Calculated properties

Calculations on chlorine incorporated on the oxygen sublattice (Cl_{O}) in baddeleyite (zirconium(IV) oxide) (charge 0, spin 1/2, on the O site with 3 Zr at a mean 2.09 Å, about C1 symmetry, nucleus: Zr with 7 O at 2.06 to 2.28 Å, 3.12 Å from the atom with the most spin) with HSE06 (remark: hardly checked against measurements for such a metal; much of the isotropic part may be the PAW potential's error; the isotropic part is numerically unsure by about 3 MHz; the orbital term is left out, and may be large; the isotropic part lacks core polarization) yield an A(⁹¹Zr) principal value (smallest in magnitude) of 17.7 MHz, a ⁹¹Zr principal hyperfine coupling constant of intermediate magnitude of 33.8 MHz and an A(⁹¹Zr) principal value (largest in magnitude) of 40.9 MHz.
With HSE06, we obtain for the fluorine–hydrogen complex (F_{O}–H_{i}) in ordered Hf0.5Zr0.5O2 (#7) (polar orthorhombic phase, Hf and Zr in alternate (001) planes, charge -1, spin 1/2, on the O site with 1 Hf and 2 Zr at a mean 2.11 Å, about C1 symmetry, nucleus: Zr with 1 H at 2.04 Å, 6 O at 2.06 to 2.55 Å and 1 F at 2.50 Å, 3.51 Å from the atom with the most spin) (remark: hardly checked against measurements for such a metal; this charge is never the stable one; much of the isotropic part may be the PAW potential's error; the isotropic part is numerically unsure by about 3 MHz; the orbital term is left out, and may be large; the isotropic part lacks core polarization) an A(⁹¹Zr) principal value (smallest in magnitude) of 1.95 MHz, a ⁹¹Zr principal hyperfine coupling constant of intermediate magnitude of 21.6 MHz and an A(⁹¹Zr) principal value (largest in magnitude) of 26.2 MHz.